First-principles data

Sc4IrZn3 (space group P4/mmm), neutral Ir vacancy, 32-atom cell | hybrid DFT (HSE06) | density of states within about 0.4 eV of the Fermi energy 0.445 states/eV per atom
Ni<sub>2</sub>In<sub>3</sub> (space group P-3m1), Cr dopant on an In site (11-fold site), 1 in 18 | hybrid DFT (HSE06) | density of states within about 0.4 eV of the Fermi energy 0.295 states/eV per atom | spin polarisation of the electronic states near the Fermi level 3.29 % | total spin magnetic moment of the cell 4.726 μB | largest local spin magnetic moment μ<sub>spin</sub> 3.961 μB
Ca<sub>2</sub>Pd<sub>3</sub>Zn (space group R-3m) | r2SCAN+SOC | density of states within about 0.4 eV of the Fermi energy 0.328 states/eV per atom
monoclinic Rh₂NiInB (space group P2/m, no. 10) | optB88-vdW | density of states within about 0.4 eV of the Fermi energy 0.388 states/eV per atom
HfZrTi<sub>2</sub>Ni<sub>4</sub>Si<sub>4</sub> (space group Cm) | hybrid DFT (HSE06) | density of states within about 0.4 eV of the Fermi energy 0.353 states/eV per atom
Sc<sub>2</sub>In<sub>4</sub>Te<sub>3</sub>S<sub>5</sub> (space group Pm) | r2SCAN+D3(BJ) | density of states within about 0.4 eV of the Fermi energy 0.311 states/eV per atom | mixing energy relative to ScIn<sub>2</sub>Te<sub>4</sub> and ScIn<sub>2</sub>S<sub>4</sub> in the R-3m structure -1.467 meV atom⁻¹
CuAl<sub>6</sub> (space group R-3) | hybrid DFT (HSE06) | density of states within about 0.4 eV of the Fermi energy 0.328 states/eV per atom
In<sub>2</sub>AlBSb<sub>4</sub> (space group P1) | HISS | density of states within about 0.4 eV of the Fermi energy 0.025 states/eV per atom
RuCo<sub>2</sub>Cu (space group P4/mmm), neutral vacant Cu site, 32-atom cell | DFT-PBEsol | density of states within about 0.4 eV of the Fermi energy 1.252 states/eV per atom | spin polarisation of the electronic states near the Fermi level -30.53 % | total spin magnetic moment of the cell 36.88 μB | largest local spin magnetic moment μ<sub>spin</sub> 1.713 μB
Hf<sub>2</sub>Zr<sub>2</sub>C<sub>3</sub> (space group P-1), B dopant on a C site (next to 3 Hf and 3 Zr), 1 in 12 | DFT (LDA) | density of states within about 0.4 eV of the Fermi energy 0.356 states/eV per atom
YSi<sub>3</sub> (space group I4/mmm), Cd dopant on an Y site (site 2 of 2), 1 in 8 | v2-sregTM (remark: doubtful) | density of states within about 0.4 eV of the Fermi energy 0.366 states/eV per atom
Ti<sub>2</sub>Co<sub>3</sub>NiGe<sub>4</sub> (space group C222) | DFT (r2SCAN) | density of states within about 0.4 eV of the Fermi energy 0.743 states/eV per atom